tetragonal LaPt₂Zn₂ [I4/mmm], Ga at the Zn position, doped with 10% gallium | r2SCAN meta-GGA | density of states within about 0.4 eV of the Fermi energy: 0.443 states/eV per atom
trigonal ZrTa₂SiC₄ [P3m1], Hf at the Zr position, 1/4 substitution | AM05 | density of states within about 0.4 eV of the Fermi energy: 0.441 states/eV per atom
orthorhombic La₆AgAu₃ [Amm2] | BEEF-vdW | density of states within about 0.4 eV of the Fermi energy: 1.261 states/eV per atom | excess enthalpy over a mechanical mixture of I4/mmm La₃Au₂ and I4/mmm La₃Ag₂: -0.520 meV/atom
monoclinic Co₅Ni [Pm] | rSCAN | density of states within about 0.4 eV of the Fermi energy: 0.793 states/eV per atom | spin polarization P close to the Fermi level: -68.04 % | largest on-site spin moment: 1.940 μB
tetragonal Sr₂IrCoSi₂ [P4̄m2], neutral interstitial Ar atom, 24-site supercell | DFT-LDA | density of states within about 0.4 eV of the Fermi energy: 0.540 states/eV per atom
tetragonal PdNiGe [P4/nmm], neutral Ge antisite on the Pd site, 24-site supercell | r2SCAN meta-GGA | density of states within about 0.4 eV of the Fermi energy: 0.350 states/eV per atom
hexagonal Fe₆Al₂B [P6̄2m], neutral B antisite on the Al site, 27-site supercell | DFT (PBEsol) | density of states within about 0.4 eV of the Fermi energy: 0.745 states/eV per atom | spin polarization P close to the Fermi level: -29.79 % | cell spin magnetic moment: 36.26 μB | largest on-site spin moment: 2.252 μB
tetragonal Ta₅Sb₄ [I4/m], neutral Ta antisite on the Sb site, 27-site supercell | r2SCAN+SOC | density of states within about 0.4 eV of the Fermi energy: 0.467 states/eV per atom
CaF2-type platinum dialuminide, Ir at the Pt position, 1/8 substitution | HSE12s | density of states within about 0.4 eV of the Fermi energy: 0.347 states/eV per atom
rhombohedral antimony [R3̄m], Au at a substitutional site, doped with 6.25% gold | r2SCAN meta-GGA | density of states within about 0.4 eV of the Fermi energy: 0.374 states/eV per atom
HfFe5B2 [Immm], Cl substituting for B, 25% Cl | DFT (PBEsol) | density of states within about 0.4 eV of the Fermi energy: 0.875 states/eV per atom | spin polarization P close to the Fermi level: -35.62 % | cell spin magnetic moment: 16.19 μB | largest on-site spin moment: 1.826 μB
NbTe5 [Cmcm], Ta substituting for Nb, 1 in 6 | r2SCAN+rVV10 (remark: doubtful: the cells may differ in a second way, such as a distortion that only some of them made, so their differences needn't come from the stated change) | density of states within about 0.4 eV of the Fermi energy: 0.396 states/eV per atom
trigonal Ba₃Ru₂NiO₉ [P3̄m1], Mn at the Ru position, 1/4 substitution | r2SCAN meta-GGA (remark: not the ground state) | density of states within about 0.4 eV of the Fermi energy: 0.297 states/eV per atom | spin polarization P close to the Fermi level: 80.35 % | cell spin magnetic moment: 15 μB | largest on-site spin moment: 2.862 μB
Ti₂ZnN MAX phase, Au at the Ti position, doped with 25% gold | HSE06 hybrid DFT | density of states within about 0.4 eV of the Fermi energy: 0.248 states/eV per atom
trigonal Ta₂Nb₃C₂N₃ [P3m1] | r2SCAN+SOC | density of states within about 0.4 eV of the Fermi energy: 0.431 states/eV per atom
rhombohedral WSiC₂ [R3m] | DFT (PBEsol) | density of states within about 0.4 eV of the Fermi energy: 0.368 states/eV per atom
orthorhombic TiRuGe [Pnma], Si at the Ge position, 1/8 substitution | r2SCAN meta-GGA | density of states within about 0.4 eV of the Fermi energy: 0.458 states/eV per atom
monoclinic Ag₅Cu₃ [Cm], neutral Ag vacancy (site 2 of 4), 32-site supercell | r2SCAN meta-GGA | density of states within about 0.4 eV of the Fermi energy: 0.273 states/eV per atom
tetragonal WPt₉In₂ [P4/mmm], neutral Pt antisite on the In site, 24-site supercell | r2SCAN meta-GGA | density of states within about 0.4 eV of the Fermi energy: 0.643 states/eV per atom
trigonal Pt₂Al₃ [P3̄m1], Zr at the Al position (6-fold site), 1/18 substitution | DFT (PBEsol) | density of states within about 0.4 eV of the Fermi energy: 0.231 states/eV per atom
cubic Ba₂ScTiO₆ [Fm3̄m], neutral O vacancy, 30-site supercell | HSE06 hybrid DFT | density of states within about 0.4 eV of the Fermi energy: 0.207 states/eV per atom | spin polarization P close to the Fermi level: -55.92 % | cell spin magnetic moment: 1 μB | largest on-site spin moment: 0.141 μB
tetragonal Ta₂Pd₉Zn [P4/mmm] | HISS | density of states within about 0.4 eV of the Fermi energy: 0.283 states/eV per atom
tetragonal Mg₁₂AuIn₃ [P4/mmm] | HSE06 hybrid DFT | density of states within about 0.4 eV of the Fermi energy: 0.377 states/eV per atom
Co3Ga2Ge [Cmmm], neutral Ge vacancy, 24-atom cell | HSE06 hybrid DFT | density of states within about 0.4 eV of the Fermi energy: 0.333 states/eV per atom | spin polarization P close to the Fermi level: -27.96 % | largest on-site spin moment: 1.266 μB
tetragonal TiRh₂Ge [I4/mmm] | HSE12 | density of states within about 0.4 eV of the Fermi energy: 0.129 states/eV per atom
VRhSb [F-43m], neutral Sb-on-Rh antisite, 24-atom cell | DFT-LDA | density of states within about 0.4 eV of the Fermi energy: 1.048 states/eV per atom | spin polarization P close to the Fermi level: 65.31 % | cell spin magnetic moment: 12.57 μB | largest on-site spin moment: 1.838 μB
hexagonal Zr₆FeSb₂ [P6̄2m], Ti at the Zr position (13-fold site), doped with 5.56% titanium | DFT (PBEsol) | density of states within about 0.4 eV of the Fermi energy: 0.965 states/eV per atom
Pd3Bi2S2 [I213] | HSEsol | density of states within about 0.4 eV of the Fermi energy: 0.201 states/eV per atom
Ca4Cu3Al [Pmm2], Ag substituting for Cu (site 1 of 3), 1 in 12 | r2SCAN+SOC | density of states within about 0.4 eV of the Fermi energy: 0.627 states/eV per atom
Zr2Pd3Te10 [P-1], neutral Te vacancy (site 1 of 5), 30-atom cell | r2SCAN+D3(BJ) (remark: doubtful: the average over energy may be far from the value at the Fermi level itself, and can even change the other way) | density of states within about 0.4 eV of the Fermi energy: 0.433 states/eV per atom
hexagonal CaNi₃Si₂ [P6/mmm], Ge at the Si position, 1/12 substitution | AM05 | density of states within about 0.4 eV of the Fermi energy: 0.561 states/eV per atom
β-molybdenum diboride | HISS | density of states within about 0.4 eV of the Fermi energy: 0.227 states/eV per atom